MACE-MPA-0 (machine-learned potential) gives Cu3Au3Sn2 intermetallic (space group P-6m2) a shear modulus (Hill average) of 9.56 GPa, a Young's modulus (Hill average) of 27.69 GPa, an elastic constant C11 of 86.70 GPa, an elastic constant C12 of 83.09 GPa, an elastic constant C13 of 89.48 GPa and an elastic constant C33 of 139.9 GPa.
revPBE gives MgSnSeTe (space group P3m1) (remark: doubtful: the gap is so narrow that the bands may be crossed or inverted) a calculated smallest direct gap of 0.410 eV.
WC predicts that molybdenum iron sulfide (Mo4FeS8) (space group F-43m) has a magnetic moment of 0.25 μB/atom.
PBEsol gives barium hafnium oxide (BaHfO2) (space group R3m) a mean Fermi velocity of 2.044 10⁵ m/s.